{"formula": "monoclinic Cl2Cs8O3", "sg": "C2/m", "xc": "r²SCAN+rVV10", "volume per atom [Å³ per atom]": 38}
{"formula": "cubic Ni4RhY", "sg": "F-43m", "xc": "r2SCAN", "volume per atom [Å³ per atom]": 13}
{"formula": "tetragonal Co2CrPd9", "sg": "P4/mmm", "xc": "r2SCAN", "volume per atom [Å³ per atom]": 14}
{"formula": "NbVCo2", "sg": "P4/mmm", "xc": "r2SCAN", "volume per atom [Å³ per atom]": 13}